Ba$_{3}$B$_{2}$Ti$_{3}$O$_{12}$ in P-62m, hexagonal | DFT (r2SCAN) (remark: without LO-TO splitting) | top optical phonon 1327 cm-1